Computed values

We ran r2SCAN+rVV10 on ordered HgIn₀.₅Ga₁.₅Te₄ (P4̄, tetragonal) and found that its crystal density is 6.31 g cm⁻³, its energy relative to competing phases is 8 meV atom⁻¹ and its E_coh per atom is 2.73 eV/atom.